Calculated properties

CaBe₂N₂ (P-3m1, No. 164) | HSE06 | theoretical bandgap energy: 3.1 eV
LiAsTe₂ (R-3m, No. 166) | HSE06+D3 | enthalpy of formation: -0.4 eV atom⁻¹